Simulation summary

Ge6S3SeTe2 (P1), neutral antisite Se on the Te sublattice (site 1 of 2), 24-atom cell, from the pure elements; MS0 (remark: doubtful: it includes the strain energy of another functional's geometry); formation enthalpy -0.3 eV
Sc2Ru12P7 (P-6), Cl substituting for P (7-fold site), 1 in 14; SevenNet-l3i5 (machine-learned potential); substitution energy 3.1 eV
NiCr4 (010) surface (Fmmm), 5.8 Å film; DFT-r2SCAN (remark: doubtful: the cells may be in different spin or electronic states, so their differences needn't come from the stated change); WF 4.6 eV
AlB2-type Ga2Ba; HISS+SOC; D(E) averaged from about 0.4 eV below to about 0.4 eV above E_F 0.421 states/eV per atom
CdZnHg2S4 (Cm); PET-OMat-S (machine-learned potential); formation energy from the elements -0.4 eV/atom
AlNbHf2 (Cmcm); HSEsol; D(E) averaged from about 0.2 eV below to about 0.2 eV above E_F 0.577 states/eV per atom
Cu2Ni7 (10-10) surface (P-62m), 17.6 Å film; BEEF-vdW; D(E) averaged from about 0.2 eV below to about 0.2 eV above E_F 1.535 states/eV per atom; spin polarization near the Fermi level -77.59 %; maximum local spin moment 0.712 μB
Cu3NiCo (11-20) surface (R3m), 5.0 Å film; HISS; calculated E_g 0.0 eV
TiCsSeS2 (100) surface (P-1), 21.5 Å film; DFT-PBEsol; surface energy γ 0.3 J m-2
Mn6Rh5Pd (Cmmm), (010) surface, 19.1 Å film; DFT-r2SCAN; D(E) averaged from about 0.2 eV below to about 0.2 eV above E_F 0.698 states/eV per atom; spin polarization near the Fermi level 52.05 %; maximum local spin moment 4.250 μB
AlGa2Pd2, (10-10)-cut slab, about 11 Å thick (on the ordered crystal's own axes); WC; WF 4.7 eV
Al2AgCo (I-4m2), Mn at the Co position, 1 in 9; DFT-PBEsol; D(E) averaged from about 0.4 eV below to about 0.4 eV above E_F 0.477 states/eV per atom; spin polarization near the Fermi level -12.85 %; total spin moment per cell 2.652 μB; maximum local spin moment 2.598 μB
CuTiSb (001) surface (I4/mmm), 6.7 Å film; DFT (LDA); D(E) averaged from about 0.2 eV below to about 0.2 eV above E_F 0.908 states/eV per atom
WNbTa2S8 (P3m1), neutral W vacancy, 48-atom cell, from the pure elements; PET-OMat-S (machine-learned potential) (remark: doubtful: it includes the strain energy of another functional's geometry); formation enthalpy 6.1 eV
AlB2P2As (Cmc21); DFT-r2SCAN; cell parameter a 3.440 Å; lattice parameter b 18.45 Å; c-axis length 5.705 Å
Al2Cu2Ag (100) surface (P4/mbm), 10.7 Å film; DFT-r2SCAN; avg. NN distance r_NN 2.542 Å; vertical distance between the film's topmost and bottommost nuclei 9.354 Å; smallest interatomic separation 2.475 Å